When Y4CTe2 (C2/m) is calculated with PET-OMAD-S (machine-learned potential), the average volume per atom is 24 Å^3/atom. When Sc2CuGa3(11-20) (P3m1) (10.5 Å film) is calculated with HISS, the density of states within about 0.2 eV of the Fermi energy is 0.301 states/eV per atom.